Y₄AgAl₃, slab cut parallel to the (110) plane, ca. 10 Å thick, outermost aluminum exchanged for indium
functional: HISS
theoretical bandgap energy: 0.00 eV

CdHg₂Zn₂Te₅ in No. 160
functional: r2SCAN+SOC
theoretical bandgap energy: 0.20 eV

(112̄0)-oriented K₆O₂Se surface in No. 162, 3.4 Å thick
functional: r2SCAN+D3(BJ)-ATM
theoretical bandgap energy: 1.22 eV

SrLaCoH6 in F-43m, (110) surface, 10.3 Å film
functional: DFT (PBEsol)
theoretical bandgap energy: 0.00 eV

In2GaTe3 in C2/m
functional: DFT (LDA)
theoretical bandgap energy: 0.00 eV

NbRhAs₂ in No. 62
functional: hybrid DFT (HSE06)
theoretical bandgap energy: 0.00 eV

SrAsH in P21/m, (110) surface, 9.5 Å film
functional: r2SCAN+D3(BJ)+SOC
theoretical bandgap energy: 1.21 eV

(110)-oriented Ba₃Pd₂Ge₄ surface in No. 12, 11.9 Å thick
functional: hybrid DFT (HSE06)
theoretical bandgap energy: 0.00 eV

SrY4Rh5 in P4/mmm, (110) surface, 7.2 Å film
functional: DFT (r2SCAN)
theoretical bandgap energy: 0.00 eV

(010)-oriented Sc₂S₃ surface in No. 70, 7.7 Å thick
functional: hybrid DFT (HSE06)
theoretical bandgap energy: 2.17 eV
measured: bulk Sc2S3 (Fddd): band gap = 2.8 eV

SrNiCuSi in No. 187
functional: hybrid DFT (HSE06)
theoretical bandgap energy: 0.00 eV

Mo3FeS4 in P-1
functional: hybrid DFT (HSE06)
theoretical bandgap energy: 1.00 eV

Hf₄Ta₃MoNb₄ in No. 107
functional: DFT (LDA)
theoretical bandgap energy: 0.00 eV

CdGeBr₄ in No. 12
functional: GW (G0W0@r2SCAN)
theoretical bandgap energy: 3.77 eV

(001)-oriented K₂Pd₃Te₄ surface in No. 69, 20.2 Å thick
functional: optB88-vdW
theoretical bandgap energy: 0.20 eV

Sn2Te3S in Fmm2
functional: HSE06+D3(BJ)
theoretical bandgap energy: 0.57 eV

K₂Li₂SnTe₄, slab cut parallel to the (110) plane, approximately 9 Å thick, indexed in the ordered unit cell, with Se on the outermost Te sites
functional: hybrid DFT (HSE06)
theoretical bandgap energy: 2.33 eV

(101̄0)-oriented V₃Mo₂Cr₄ surface in No. 164, 7.2 Å thick
functional: N12
theoretical bandgap energy: 0.00 eV

La2Cu4GeSb3 in P-4m2
functional: vdW-DF3-opt2
theoretical bandgap energy: 0.00 eV

SnInSbTe₄ in No. 160, 2D slab, 1-layer
functional: mBEEF
theoretical bandgap energy: 0.42 eV

SrCuInSe₃ in No. 11
functional: DFT (r2SCAN)
theoretical bandgap energy: 0.52 eV

(100)-oriented BaPdGeSi₂ surface in No. 107, 8.8 Å thick
functional: DFT (r2SCAN)
theoretical bandgap energy: 0.00 eV

CaNiAsN in No. 129
functional: rVV10
theoretical bandgap energy: 0.00 eV

ordered PtI₀.₇₅Br₂.₂₅ in No. 1
functional: hybrid DFT (HSE06)
theoretical bandgap energy: 1.52 eV

Nb, (001) film, about 14 Å thick, with Ti for the outermost Nb
functional: DFT (r2SCAN)
theoretical bandgap energy: 0.00 eV

KMoPO5Cl in P4/nmm, (100) surface, 12.9 Å film
functional: PBEsol+DMFT
theoretical bandgap energy: 1.28 eV

D024 ZrPd3 in P63/mmc
functional: hybrid DFT (HSE06)
theoretical bandgap energy: 0.00 eV

(110)-oriented FeCoPt surface in No. 107, 7.6 Å thick
functional: PBEsol+DMFT
theoretical bandgap energy: 0.00 eV

Tl₂AlGaSe₄ in No. 121
functional: GW (G0W0@HSE06)
theoretical bandgap energy: 1.24 eV

(112̄0)-oriented MAX-phase Nb₂GaC surface, 6.2 Å thick
functional: optPBE-vdW
theoretical bandgap energy: 0.00 eV

(112̄0)-oriented NbAuAl surface in No. 187, 6.6 Å thick
functional: DFT (LDA)
theoretical bandgap energy: 0.00 eV

(001)-oriented CsC₂N₅ surface in No. 15, 6.0 Å thick
functional: hybrid DFT (HSE06)
theoretical bandgap energy: 6.07 eV